antipolar orthorhombic (Pbca) Hf0.5Zr0.5O2 with Sr on 3.12% of the cation sites and compensating vacancies on 1.56% of the O sites, stress-free, one quasi-random Zr16Hf15SrO63 cell | LDA (remark: not checked against measurements) | energy relative to the polar orthorhombic Pca2_1 phase -14.4 meV per formula unit
Y/Ta co-doped tetragonal Hf0.5Zr0.5O2 (P42/nmc) with 3.12% Y and 3.12% Ta on the cation sites, stress-free, one quasi-random Hf15Zr15YTaO64 cell | r2SCAN+rVV10 (remark: this method missed its lab check) | energy relative to the polar orthorhombic Pca2_1 phase 48.4 meV per formula unit
non-polar orthorhombic (Pbcn) HfO2 with Zr on 25% of the cation sites, with the dopants filling adjacent cation planes in turn, normal to the polar phase's b axis, stress-free, Hf24Zr8O64 cell | PBEsol (remark: not checked against measurements) | energy relative to the polar orthorhombic Pca2_1 phase 74.1 meV per formula unit
tetragonal (P42/nmc) HfO2 with Sc on 12.5% of the cation sites and compensating vacancies on 3.12% of the O sites, stress-free, one quasi-random Hf28Sc4O62 cell | PBEsol (remark: the same calculation in r2SCAN+rVV10 missed its lab check; the tetragonal cell is distorted, and is tetragonal only on average) | energy relative to the polar orthorhombic Pca2_1 phase 9.7 meV per formula unit
tetragonal (P42/nmc) HfO2 with Mg on 6.25% of the cation sites and compensating vacancies on 3.12% of the O sites, stress-free, one quasi-random Hf30Mg2O62 cell | PBEsol (remark: the same calculation in r2SCAN+rVV10 missed its lab check; the tetragonal cell is distorted, and is tetragonal only on average) | energy relative to the polar orthorhombic Pca2_1 phase 11.9 meV per formula unit
Gd/Ta co-doped tetragonal HfO2 (P42/nmc) with 6.25% Gd and 6.25% Ta on the cation sites, stress-free, one quasi-random Hf28Gd2Ta2O64 cell | HSE06 on r2SCAN+rVV10 geometries (remark: the same calculation in r2SCAN+rVV10 missed its lab check; the tetragonal cell is distorted, and is tetragonal only on average) | energy relative to the polar orthorhombic Pca2_1 phase 46.6 meV per formula unit
monoclinic (P21/c) Hf0.5Zr0.5O2 with Y on 6.25% of the cation sites and F on 3.12% of the anion sites, stress-free, one quasi-random Hf15Zr15Y2O62F2 cell | PBEsol (remark: not checked against measurements) | energy relative to the polar orthorhombic Pca2_1 phase -48.2 meV per formula unit
La/Nb co-substituted HfO2 (monoclinic, P21/c) with cation fractions of 12.5% and 12.5%, respectively, stress-free, one quasi-random Hf24La4Nb4O64 cell | PBEsol (remark: not checked against measurements) | energy relative to the polar orthorhombic Pca2_1 phase -12.6 meV per formula unit
Bi:ZrO2 in the antipolar Pbca phase, 12.5 cation% Bi, with compensating V_O on 3.12% of O sites, stress-free, one quasi-random Zr28Bi4O62 cell | PBEsol (remark: not checked against measurements) | energy relative to the polar orthorhombic Pca2_1 phase 1.0 meV per formula unit
tetragonal (P42/nmc) Hf0.5Zr0.5O2 with Sb on 12.5% of the cation sites and compensating vacancies on 3.12% of the O sites, stress-free, one quasi-random Hf14Zr14Sb4O62 cell | PBEsol (remark: the same calculation in r2SCAN+rVV10 missed its lab check; the tetragonal cell is distorted, and is tetragonal only on average) | energy relative to the polar orthorhombic Pca2_1 phase -14.9 meV per formula unit
antipolar orthorhombic (Pbca) ZrO2 with Ga on 12.5% of the cation sites and F on 6.25% of the anion sites, stress-free, one quasi-random Zr28Ga4O60F4 cell | LDA (remark: not checked against measurements) | energy relative to the polar orthorhombic Pca2_1 phase 8.3 meV per formula unit
antipolar orthorhombic (Pbca) Hf0.5Zr0.5O2 with Cr on 6.25% of the cation sites and compensating vacancies on 1.56% of the O sites, stress-free, one quasi-random Hf15Zr15Cr2O63 cell | r²SCAN (remark: not checked against measurements) | energy relative to the polar orthorhombic Pca2_1 phase -5.5 meV per formula unit
tetragonal (P42/nmc) Hf0.5Zr0.5O2 co-doped with La on 12.5% and Ge on 6.25% of the cation sites, with compensating vacancies on 3.12% of the O sites, stress-free, one quasi-random Hf13Zr13La4Ge2O62 cell | PBEsol (remark: the same calculation in r2SCAN+rVV10 missed its lab check; the tetragonal cell is distorted, and is tetragonal only on average) | energy relative to the polar orthorhombic Pca2_1 phase -28.4 meV per formula unit
orthorhombic HfO2 (Pbcn, nonpolar) with cation substitution levels of 3.12% La and 3.12% Sc and a compensating O-site vacancy fraction of 1.56%, stress-free, one quasi-random Hf30LaScO63 cell | PBEsol (remark: not checked against measurements) | energy relative to the polar orthorhombic Pca2_1 phase 70.8 meV per formula unit
P21/c ZrO2 with 6.25% of the cations replaced by Cd, charge-balanced by O vacancies at 3.12% site concentration, stress-free, one quasi-random Zr30Cd2O62 cell | LDA (remark: not checked against measurements) | energy relative to the polar orthorhombic Pca2_1 phase -30.5 meV per formula unit
B:HfO2 in the antipolar Pbca phase, 12.5 cation% B, with compensating V_O on 3.12% of O sites, stress-free, one quasi-random Hf28B4O62 cell | PBEsol (remark: not checked against measurements) | energy relative to the polar orthorhombic Pca2_1 phase -8.3 meV per formula unit